α-cristobalite SiO2(101) with 4.9 single silanols per nm², reaction O-Mg(C5H5)* + H2O + H2O → O-Mg(OH)* + CpH + H2O (co-reactant's ligand exchange; following O-H* + MgCp2 → O-Mg(C5H5)* + CpH; the grafted Mg is bonded to one O and one OH of the surface), 1.63 nm² cell by transition-state theory on r2SCAN+rVV10 (remark: this method missed its lab check on barriers; the products lie above the transition state) → log10 of the rate coefficient in s⁻¹ for crossing the barrier out of the adsorbed state at 100 °C -1.7, log10 of the rate coefficient in s⁻¹ for crossing the barrier out of the adsorbed state at 200 °C 1.2, log10 of the rate coefficient in s⁻¹ for crossing the barrier out of the adsorbed state at 300 °C 3.2, log10 of the rate coefficient in s⁻¹ for crossing the barrier out of the adsorbed state at 400 °C 4.5